First-principles data

Q: What does r2SCAN+rVV10 with HSE06 band edges give for Ar(100) on top of B₆O(011̄2)?
A: The valence band offset of Ar with respect to B₆O is -4.64 eV and the conduction band offset of Ar with respect to B₆O is 2.97 eV.

Task: estimate the r2SCAN+rVV10 with HSE06 band edges result for CdCl₂(0001) on top of Ga₂Te₅(121), coincidence cell 2.
Answer: valence band offset of CdCl₂ with respect to Ga₂Te₅ -3.11 eV and conduction band offset of CdCl₂ with respect to Ga₂Te₅ 0.256 eV

Task: estimate the r2SCAN+rVV10 with HSE06 band edges result for P63/mmc WSe2(0001) on P3121 Te(10-10).
Answer: valence band offset of WSe₂ with respect to Te -0.563 eV and conduction band offset of WSe₂ with respect to Te 0.440 eV

Q: What does r2SCAN+rVV10 with HSE06 band edges give for ZnO(112̄0) on top of CaF₂(110), coincidence cell 3?
A: The valence band offset of ZnO with respect to CaF₂ is 2.73 eV and the conduction band offset of ZnO with respect to CaF₂ is -4.24 eV.

Task: estimate the r2SCAN+rVV10 with HSE06 band edges result for BaSrTi₂O₆(110) [perovskite (100)] on top of monoclinic Al₂O₃(100).
Answer: valence band offset of BaSrTi₂O₆ with respect to Al₂O₃ 0.117 eV and conduction band offset of BaSrTi₂O₆ with respect to Al₂O₃ -3.22 eV

Q: What does r2SCAN+rVV10 with HSE06 band edges give for trigonal Si₃N₄(101̄0) on top of Si₃Ge(112) [diamond structure (110)]?
A: The valence band offset of Si₃N₄ with respect to Si₃Ge is -1.71 eV and the conduction band offset of Si₃N₄ with respect to Si₃Ge is 3.61 eV.

Task: estimate the r2SCAN+rVV10 with HSE06 band edges result for PbI₂(0001) [4H polytype] on top of CdTe(111)B.
Answer: valence band offset of PbI₂ with respect to CdTe -1.72 eV and conduction band offset of PbI₂ with respect to CdTe -0.811 eV

Task: estimate the r2SCAN+rVV10 with HSE06 band edges result for AlN(0001)B on top of BP(111)A, coincidence cell 3.
Answer: valence band offset of AlN with respect to BP -3.96 eV and conduction band offset of AlN with respect to BP -0.266 eV

Q: What does r2SCAN+rVV10 with HSE06 band edges give for hexagonal BN(0001) on top of Y₆WO₁₂(101̄1)?
A: The valence band offset of BN with respect to Y₆WO₁₂ is 1.80 eV and the conduction band offset of BN with respect to Y₆WO₁₂ is 2.90 eV.

Q: What does r2SCAN+rVV10 with HSE06 band edges give for rhombohedral LaAlO₃(101̄4) on top of Na₂PtO₂(001)?
A: The valence band offset of LaAlO₃ with respect to Na₂PtO₂ is -2.07 eV and the conduction band offset of LaAlO₃ with respect to Na₂PtO₂ is -0.0160 eV.

Task: estimate the r2SCAN+rVV10 with HSE06 band edges result for MgO(100) on top of BaBiO₃(111).
Answer: valence band offset of MgO with respect to BaBiO₃ -1.25 eV and conduction band offset of MgO with respect to BaBiO₃ 4.86 eV

Task: estimate the r2SCAN+rVV10 with HSE06 band edges result for PbClF(001) on top of CaHI(001).
Answer: valence band offset of PbClF with respect to CaHI -1.14 eV and conduction band offset of PbClF with respect to CaHI -0.764 eV